Simulation summary

Experimentally, CuGe2P3 (E1, F-43m) has a bulk modulus of 86.7 GPa. Within r²SCAN, CuGe₂P₃ (No. 44) is found to have a bulk modulus B_0 of 90 GPa.

silver pyrosilicate (No. 4) was studied in r²SCAN, where its electron effective mass along b equals 0.52 m₀, its electron effective mass at 18° from the normal to the ab plane equals 0.53 m₀ and its electron effective mass in a direction tilted 18 degrees from the a axis equals 0.80 m₀.

Within r²SCAN, BCsLi₂S₃ (No. 62) is found to have an avg. Bader charge (Cs) of 0.84 e, an avg. Bader charge (Li) of 0.88 e, an avg. Bader charge (B) of 1.74 e and an avg. Bader charge (S) of -1.45 e.

Within r²SCAN, Ge₂Ir₂Mg (No. 129) is found to have an absorptive part of the interband relative permittivity at 3 eV of 11 and an absorptive part of the interband relative permittivity at 5 eV of 6.1.

Within r2SCAN with spin–orbit coupling, bismuth sulfochloride (No. 62) is found to have a valence-band spin-splitting energy of 0.00 meV, a k-linear spin-splitting coefficient of the valence band of 0.00 eV Å, a conduction band spin-splitting energy of 0.00 meV and a spin-splitting coefficient α for conduction electrons of 0.00 eV Å.

Within r²SCAN, V4Mo3Al (P4/mmm) is found to have a plasma frequency ω_p of 4.02 eV, a Fermi velocity v_F (rms) of 4.05 ×10⁵ m/s, a ρ_0 × λ of 13.3 ×10⁻¹⁶ Ω m², a plasma frequency along the direction where it is lowest of 3.56 eV, a Drude plasma energy (maximum over directions) of 4.81 eV and a product of bulk resistivity and mean free path (ρ_0λ) along the optimal axis of 10.1 ×10⁻¹⁶ Ω m².

Within r2SCAN+rVV10, C₁₁H₁₁Cl₂N₃O₃ (No. 2) is found to have a 2p-projected electron count per N site in the occupied bands of 3.3, a DOS-weighted average of E − E_VBM over occupied N 2p states of -5.73 eV, a 3p-projected electron count per Cl site in the occupied bands of 5.0 and a DOS-weighted average of E − E_VBM over occupied Cl 3p states of -3.62 eV.

Within r2SCAN+rVV10, C13H11CoNO6 (P-1) is found to have an onset of opposite-spin states below the top of the valence band of 0.52 eV and a CBM offset between the two spin channels of 0.27 eV.

In2AlCrS6 (C2/c) was studied in r²SCAN, where its average electron effective mass equals 2.60 m₀.

Cl₆Cs₂Cu₂Mn (No. 12) was studied in r2SCAN+U+rVV10, where its average electron effective mass equals 0.38 m₀.

Ba2Ga5Al3 (Ibam) was studied in r²SCAN, where its CIE 1976 lightness equals 82, its CIE a* equals -1, its b* equals -3 and its CIELAB chroma equals 3.

Cs2Mg(SeO4)2·6H2O (P21/c) was studied in r²SCAN, where its modulus of the magnesium nuclear quadrupole coupling e²Qq/h equals 3.91 MHz, its max. NQR freq. (Mg) equals 1.12 MHz, its main component V_zz of the EFG tensor at Se equals -1.38 ×10²¹ V/m² and its EFG asymmetry (Se) equals 0.87.

PdRh₄V₃ (No. 51) was studied in r²SCAN, where its magnetization M equals 0.00 μB per atom.

CrNiPtV (No. 47) was studied in r²SCAN, where its minimum Ni–Pt interatomic distance equals 2.62 angstrom and its minimum V–Cr interatomic distance equals 2.62 angstrom.

ZrTi2Si (Cmcm) was studied in r²SCAN, where its N(E_F) equals 0.93 per eV per atom.

Within r2SCAN+U, CoMgO₆Te (No. 163) is found to have a linear pressure coefficient of E_g of -16.6 meV/GPa, a theoretical slope of E_g versus the natural logarithm of volume of 2.14 eV, a theoretical logarithmic volume derivative of the minimum direct bandgap of 2.16 eV, a volume dependence of the magnetic moment, ∂ln m/∂ln V of 1.02 and a B of 129 GPa.

Within r²SCAN, O₈P₂Rb₃Sc (No. 164) is found to have a hole effective mass in the ab plane of 5.1 m₀ and a hole effective mass along [001] of 2.9 m₀.

As₂LaNi₂ (No. 129) was studied in r²SCAN, where its 5d-projected electron count per La site in the occupied bands equals 2.3, its 4f-projected electron count per La site in the occupied bands equals 0.2, its La 4f-band center vs. E_F (occupied states) equals -1.99 eV, its 3d-projected electron count per Ni site in the occupied bands equals 8.9, its Ni 3d-band center vs. E_F (occupied states) equals -2.03 eV and its 4s-projected electron count per As site in the occupied bands equals 1.6.

Al₂NbPt₃ (No. 123) was studied in r²SCAN, where its optical dielectric constant (real part, 633 nm) equals -0.87 and its imaginary relative permittivity (2nk) at 633 nm equals 16.

Y3Al4Ge2 (C2/m) was studied in r²SCAN, where its bare Drude plasma energy equals 3.60 eV, its minimum unscreened plasma energy over polarizations equals 3.08 eV, its lowest plasmon excitation energy equals 14.72 eV, its plasmonic quality factor −ε_1/ε_2 at 633 nm equals 0.02, its percentage of solar radiation absorbed by an opaque slab equals 45 % and its visible light transmittance of a 10 nm film equals 22 %.

Within r2SCAN+rVV10, Ba₂CdP₂ (No. 36) is found to have an average electron effective mass of 0.28 m₀.

Within r²SCAN, In₂MnS₆Ti₂ (No. 12) is found to have a resistivity–mean free path product along the worst axis of 741 ×10⁻¹⁶ Ω m² and a spin polarisation of the current of -4 %.

Within r2SCAN+rVV10, La6GeS5 (C2/m) is found to have an absorptive part of the interband relative permittivity at 0.5 eV of 13, an absorptive part of the interband relative permittivity at 0.75 eV of 3.6, an absorptive part of the interband relative permittivity at 1 eV of 1.9, an absorptive part of the interband relative permittivity at 1.25 eV of 1.4, an absorptive part of the interband relative permittivity at 1.5 eV of 2.0 and an absorptive part of the interband relative permittivity at 2 eV of 5.4.

FeO₆Sr₂Tc (No. 87) was studied in HSE, where its largest magnitude of the magnetisation integrated over one Fe-centred atomic sphere equals 4.01 Bohr magnetons and its largest magnitude of the magnetisation integrated over one Tc-centred atomic sphere equals 1.04 Bohr magnetons.